Calculated properties

rhombohedral Fe₅SiO₈ (space group R3m) | r2SCAN+U | magnetic moment 0.86 μB/atom
Cs2LuRe(CN)6 (space group Fm-3m) | r2SCAN | density 3.96 g/cm³ | energy above competing phases -40 meV/atom | cohesive energy 6.02 eV/atom
K2NiF4-type FeK₂F₄ | r2SCAN | theoretical band gap 1.38 eV
hexagonal Ni₂Cs₂I₃Br₃ (space group P6₃/mmc) | r2SCAN+rVV10 | largest atomic moment 1.42 μB | magnetisation 0.00 T | lead of parallel spins over the best other order -152 meV per magnetic atom
monoclinic K₄As₂O₇I₂ (space group C2) | HSE06 | theoretical least direct gap 3.10 eV
cubic LiNaH₃ (space group Pm3̄m) | r2SCAN | volume 9.5 Å³/atom
tetragonal FeCo₃K₄O₈ (space group P4̄) | r2SCAN+U | largest atomic moment 3.66 μB | magnetisation 0.05 T | lead of parallel spins over the best other order -305 meV per magnetic atom
hexagonal BiLuF₆ (space group P6̄m2) | r2SCAN | volume 12.0 Å³/atom